formula  space group  case  functional  result
La2Sb  I4/mmm, tetragonal  -  vdW-DF2  D(E) averaged from about 0.2 eV below to about 0.2 eV above EF 1.464 states/eV per atom
Mo3TlTe3  P63/m  -1.5% biaxial strain in the (10-10) plane  PBEsol  strain energy 4.929 meV atom⁻¹; half-trace of the in-plane stress tensor (compression negative) -2.077 GPa
Ag2Cu2OS  Cmm2, orthorhombic  uniaxial ε_[100] = -3%, ε⊥ = 0  B3LYP  computed Eg^dir 2.229 eV
Hf2SnO6  Immm, orthorhombic  -  PBEsol  computed Eg^dir 1.986 eV
W3Mn3Pt2  P-6m2, hexagonal  biaxially strained by +3% in the (11-20) plane, cell otherwise fixed  LAK  D(E) averaged from about 0.2 eV below to about 0.2 eV above EF 0.824 states/eV per atom
Mg3CdO4  C2/m, monoclinic  -  PBE  atomic volume 10.7 Å³/atom
InGaAl2Sb4  P1, triclinic  P1 atomic arrangement with 58% mixed pairs  PET-OMat-S (machine-learned potential)  enthalpy of formation -0.13 eV atom⁻¹
SnGe2Si3N8  Pm  +2.4% biaxial strain in the (010) plane  PBE  atomic volume 12.7 Å³/atom